{"formula": "Ca₅Au₄", "sg": "#14", "case": "r2SCAN-relaxed structure, c < a < b", "xc": "r2SCAN with spin–orbit coupling", "product ρλ of resistivity and mean free path (constant mean free path, from the conductivity's mean over directions) [×10⁻¹⁶ Ω m²]": 33.0}
{"formula": "the Lu-rich antiphase boundary on (1 0 1) with displacement vector 1/2[1 -1 0] in L12 Al3Lu", "xc": "DFT (r2SCAN)", "remark": "not checked against measurements", "antiphase boundary energy (at the chemical potential of elemental Al) [J/m²]": 0.980}
{"formula": "clean Ru(0001) vs. SiOCH modelled as methylated a-SiO₂ with 2.8 Si-CH₃/nm² and 1.4 OH/nm²", "case": "initial uptake of RuO4 after the inhibitor butylamine (100 Pa; a full layer wherever it stays), precursor gas at 10 Pa", "xc": "transition-state theory on optB88-vdW//r2SCAN+rVV10 (no better than guessing on published processes)", "remark": "r2SCAN+rVV10 missed its lab check on sticking probabilities; first steps on ideal surfaces, not a film's selectivity; one patch of a glass that a learned potential made; the slab may have a lower form; this approach missed its lab check on selectivity; uptake on Ru(0001) may be too high; uptake on SiOCH may be too low", "log10 of the uptake rate on Ru(0001) over that on SiOCH (150 °C)": 12.0, "log10 of the uptake rate on Ru(0001) over that on SiOCH (250 °C)": 10.5, "log10 of the uptake rate on Ru(0001) over that on SiOCH (350 °C)": 9.5}
{"formula": "monoclinic HfO2", "sg": "P21/c", "case": "vacancy of O next to interstitial H, charge -2, at a 4-fold site of O, C1 symmetry, local vibrational mode: the 3rd highest of 3", "xc": "DFT (r2SCAN)", "remark": "may lie within the host's longitudinal optical band", "harmonic wavenumber [cm-1]": 865, "harmonic wavenumber (¹⁸O in place of ¹⁶O at an O 2.23 Å from the defect's H) [cm-1]": 858}